formula & symmetry & case & method & remark & result \\
\hline
MgNb$_{17}$C$_9$ & Cm & - & r2SCAN-L & - & density of states within about 0.4 eV of the Fermi level 0.510 states/eV per atom \\
Ca$_2$Pd$_3$AgAs$_4$ & P$\bar{4}$m2 & Mg-for-Ag substitution, 1 out of 4 & r²SCAN & - & density of states within about 0.4 eV of the Fermi level 0.338 states/eV per atom \\
Sc$_8$RuPtPd$_4$Zn$_2$ & C2/m & - & GGA-PBEsol & - & energy of formation -0.78 eV/atom \\
MgTiCu$_4$ & P4/mmm & neutral missing Cu atom (14-fold site), relative to the pure elements, supercell of 24 atoms & r²SCAN & - & defect formation energy 1.33 eV \\
Sc$_2$FeAu & P4/mmm & neutral antisite Sc on the Fe sublattice, relative to the pure elements, supercell of 32 atoms & BEEF-vdW & doubtful: it includes the strain energy of another functional's geometry & defect formation energy 1.51 eV \\
MgZnSiO$_4$ & Pmc2$_1$ & neutral missing Si atom, cell size N$_{atoms}$ = 28 & r²SCAN & - & net spin moment of the cell 4 μB; largest spin moment on one atom 0.691 μB \\
Sr2AuIn3 & Cm & neutral Au vacancy, 24-atom cell, from the pure elements & r²SCAN & - & defect formation energy 1.76 eV \\
KNiIrCl6 & P312 & - & r²SCAN & - & largest spin moment on one atom 1.564 μB \\
MgGa$_{12}$ & Im$\bar{3}$ & - & r²SCAN & - & bulk modulus 49 GPa \\
Ni2Pd2Cu & Cmcm & - & optB86b-vdW & - & net moment 0.35 μB/atom \\
Ru$_5$Pt & P$\bar{6}$m2 & - & r²SCAN & - & energy of formation 0.01 eV/atom \\
Hf5Si3 & P63/mcm & - & HSEsol & - & density of states within about 0.4 eV of the Fermi level 0.348 states/eV per atom \\
SnSSe & C2/m & atomically thin sheet, number of layers: 2 & r2SCAN+D3(BJ) & - & cleavage energy 0.30 J/m2 \\
MgSc$_5$Ni$_4$ & P4/mmm & - & GGA-PBEsol & - & elastic constant C33 103.3 GPa; elastic constant C44 49.33 GPa; Poisson's ratio (Hill average) 0.291; longitudinal speed of sound in a polycrystal 5.485 km/s; transverse speed of sound in a polycrystal 2.979 km/s; elastic Debye temperature 386.4 K \\
Pt5Cu3 & R-3m & neutral Cu vacancy, 32-atom cell & r2SCAN+SOC & - & density of states within about 0.4 eV of the Fermi level 0.734 states/eV per atom \\
rutile chromium dioxide & P4$_2$/mnm & (100) surface, 4.4 Å thick & rev-vdW-DF2+U & - & work function 6.68 eV \\